ordered Sc$_{0.2}$In$_{0.6}$Al$_{0.2}$N (R3m, rhombohedral), oxygen substitutional on nitrogen (site 5 of 5), 1 in 15 / DFT (PBEsol) / length of lattice vector a: 3.430 Å / cell parameter along the c axis: 42.24 Å / mean dopant–neighbour distance over the 4 closest atoms: 2.168 Å / volume change per atom: 0.925 %
TiTa$_{2}$Nb$_{3}$N$_{6}$ (P3m1, trigonal) / r2SCAN meta-GGA / length of lattice vector a: 2.941 Å / cell parameter along the c axis: 17.09 Å
ordered AlP$_{0.25}$As$_{0.75}$ (Pmm2, orthorhombic), lead substitutional on aluminum (next to 4 As), 1 in 16 / DFT (PBEsol) / length of lattice vector a: 4.009 Å / b lattice parameter: 8.030 Å / cell parameter along the c axis: 5.669 Å / mean dopant–neighbour distance over the 4 closest atoms: 2.733 Å / volume change per atom: 2.186 %
B$_{4}$N$_{3}$P (Cm, monoclinic), carbon substitutional on nitrogen (site 2 of 3), 1 in 15 / DFT (PBEsol) / length of lattice vector a: 6.029 Å / b lattice parameter: 2.579 Å / cell parameter along the c axis: 9.221 Å / mean dopant–neighbour distance over the 3 closest atoms: 1.489 Å / volume change per atom: 0.996 %